First-principles data

NbNCl (#59) was studied in r²SCAN+rVV10, where its crystallographic density Dx equals 4.51 g/cm^3, its decomposition energy (negative if stable) equals 26 meV/atom, its cohesive energy per atom equals 5.70 eV per atom and its total DOS at the Fermi energy equals 0.25 per eV per atom.